Simulation summary

We ran HSEsol on CoSb2 [I4/mcm] (remark: without LO-TO splitting) and found that its highest phonon wavenumber at q = 0 (without LO–TO splitting) is 175 cm⁻¹.
When trigonal B6NP5 [P3m1, #156] is calculated with GGA-PBEsol, the lowest optical-branch frequency at the BZ center (negative for an imaginary mode) is 129.2 cm⁻¹.
We ran r²SCAN on tetragonal AgCuAsO4 [I-4, #82] (+1.5% shear strain between [100] and [001]) and found that its lowest optical-branch frequency at the BZ center (negative for an imaginary mode) is 77.72 cm⁻¹.
We ran r²SCAN on tetragonal potassium pentafluoroaluminate (K2AlF5) [P4/mmm, #123] (remark: without LO-TO splitting) and found that its highest phonon wavenumber at q = 0 (without LO–TO splitting) is 638 cm⁻¹.